{"formula": "reaction Ru(hfac)2(CO)2(g) + SiH4(g) → Ru(s) + SiH3OC(CF3)(CHC(CF3)(O))(g) + Hhfac(g) + 2 CO(g)", "case": "Hhfac: hexafluoroacetylacetone (enol), hfac: hexafluoroacetylacetonate", "xc": "optB88-vdW//rev-vdW-DF2", "remark": "this method missed its lab check, putting depositions too far uphill", "electronic reaction energy [eV]": 1.84, "reaction free energy with each gas at 1 bar (200 °C) [eV]": -0.03, "reaction free energy with each gas at 1 bar (300 °C) [eV]": -0.41, "reaction free energy with each gas at 1 bar (400 °C) [eV]": -0.79}